BrMoSe<sub>3</sub>Ta (space group P3m1) was studied in r2SCAN+D4, where its magnetic moment equals 0.00 μ_B/atom.
Within r²SCAN, the vanadium molybdenum phosphide V<sub>2</sub>MoP (space group P4<sub>2</sub>/mmc) is found to have a magnetic moment of 0.00 μ_B/atom.
Within r2SCAN+rVV10, SSb<sub>2</sub>Tl<sub>2</sub> (space group P31m) is found to have a magnetic moment of 0.00 μ_B/atom.
K<sub>2</sub>O<sub>6</sub>SbTa (space group R-3m) was studied in r²SCAN, where its magnetic moment equals 0.00 μ_B/atom.
AlAu<sub>7</sub>Cu<sub>2</sub>O<sub>2</sub>Pt (space group P3m1) was studied in r²SCAN, where its magnetic moment equals 0.00 μ_B/atom.
Within r2SCAN+rVV10, the rubidium lutetium fluoride Rb<sub>3</sub>LuF<sub>6</sub> (space group I4/mmm) is found to have a magnetic moment of 0.00 μ_B/atom.
TlSb (space group Pm-3m) was studied in r2SCAN+rVV10, where its magnetic moment equals 0.00 μ_B/atom.
Within r²SCAN, β-NbRu is found to have a magnetic moment of 0.24 μ_B/atom.
Within r2SCAN+rVV10, the copper hafnium tantalum sulfide CuHfTaS<sub>5</sub> (space group Cmc2<sub>1</sub>) is found to have a magnetic moment of 0.00 μ_B/atom.
Within r²SCAN, Th<sub>2</sub>Os<sub>3</sub>Al<sub>9</sub> intermetallic (space group Cmcm) is found to have a magnetic moment of 0.00 μ_B/atom.
Within GGA-PBEsol, SbTe<sub>5</sub>Y<sub>2</sub> (space group Amm2) is found to have a magnetic moment of 0.00 μ_B/atom.
Br<sub>2</sub>ClCs (space group P4/mmm) was studied in r2SCAN+rVV10, where its magnetic moment equals 0.00 μ_B/atom.
Within HSE, Cl<sub>2</sub>FK (space group P-6m2) is found to have a magnetic moment of 0.00 μ_B/atom.
Within r²SCAN, the potassium strontium fluoride KSrF<sub>3</sub> (space group R3c) is found to have a magnetic moment of 0.00 μ_B/atom.
Within r²SCAN, TbSiBO5 (space group No. 144) (remark: 4f moments left out) is found to have a magnetic moment of 0.00 μ_B/atom.
Within r2SCAN+rVV10, scheelite-type O<sub>4</sub>PbW is found to have a magnetic moment of 0.00 μ_B/atom.
KBaBi intermetallic (space group Pnma) was studied in HSE, where its magnetic moment equals 0.00 μ_B/atom.
Within HSE, the titanium tin oxide TiSnO<sub>4</sub> (space group Cmmm) is found to have a magnetic moment of 0.00 μ_B/atom.
Within r²SCAN, NaAuGa (space group Imm2) is found to have a magnetic moment of 0.00 μ_B/atom.
Within r²SCAN, the scandium ruthenium antimonide ScRuSb (space group R-3m) (remark: the magnetic order is undecided) is found to have a magnetic moment of 0.14 μ_B/atom.
the thallium arsenide TlAs (space group R-3m) was studied in r²SCAN, where its magnetic moment equals 0.00 μ_B/atom.
CsSb<sub>3</sub>Te<sub>2</sub> (space group P-3m1) was studied in r2SCAN+rVV10, where its magnetic moment equals 0.00 μ_B/atom.
Sb2TeS2 (space group P21/c) was studied in r2SCAN+rVV10, where its magnetic moment equals 0.00 μ_B/atom.
Within r²SCAN, RbInH4 (space group I41/a) is found to have a magnetic moment of 0.00 μ_B/atom.